DFT results

CdI2-type HfSe₂ by LDA -> volume 23.3 Å³/atom
Mg₂Sn₂P₃As in C2, monoclinic by HISS -> bulk modulus 65 GPa
Nb₃B₂ in P4/mbm, tetragonal by SevenNet-0 (machine-learned potential) -> volume 12.9 Å³/atom
WAg₅ in R32, rhombohedral by MACE-MPA-0 (machine-learned potential) -> formation energy 0.57 eV/atom
BaSrCa₂Pt in P4/mmm, tetragonal by PBEsol -> elastic constant C33 56.46 GPa, elastic constant C44 9.99 GPa, Drude plasma energy (mean over directions) 2.741 eV, Drude plasma energy (in the basal plane) 2.827 eV, Drude plasma energy (along c) 2.561 eV, resistivity times mean free path, ρλ (mean over directions) 26.64 10⁻¹⁶ Ω m²
Ga2Al2B3As7 in I-4m2 by PBEsol -> mean electron effective mass 0.30 m_e
MgTiGa₂ in P4/mmm, tetragonal, +1.6% axial strain in the [001] direction by HSE06 (remark: without LO-TO splitting) -> highest zone-center phonon frequency 328 cm-1
In₃GaN₂As₂ in Cm, monoclinic by LDA (remark: doubtful: it includes the strain energy of another functional's geometry) -> formation energy -0.13 eV/atom